Calculated properties

W8Al in I4/mmm; r2SCAN; enthalpy of formation: 0.03 eV/atom
orthorhombic ordered W$_3$Ge$_{0.5}$Si$_{0.5}$ in Pmma, #51; r2SCAN; volume: 15.2 Å3/atom
SrLa2Y5NiBi6S2 in P63mc, (0001) surface; r2SCAN (remark: on the first side of (0001), next to La and Sr); r²SCAN co-adsorption energy of adjacent H$_2$ fragments: -1.53 eV
monoclinic Li$_{47}$MoO$_{24}$ in Pm, #6; r2SCAN; enthalpy of formation: -1.80 eV/atom
triclinic CaFe$_{15}$ScGe$_7$O$_{32}$ in P1, #1; r2SCAN+U; ρ$_{calc}$: 5.23 g/cm^3
monoclinic LiMgZn$_2$GaO$_5$ in P2$_1$, #4; r2SCAN; ρ$_{calc}$: 4.54 g/cm^3; energy above the convex hull of competing phases: 24 meV/atom; crystal binding energy relative to isolated atoms: 4.42 eV/atom
cubic Ag$_3$VSe$_4$ in P-43m, #215; r2SCAN; volume: 29.3 Å3/atom
tetragonal KTeF$_5$ in P4/nmm, #129; HSE06; calculated electronic band gap: 6.61 eV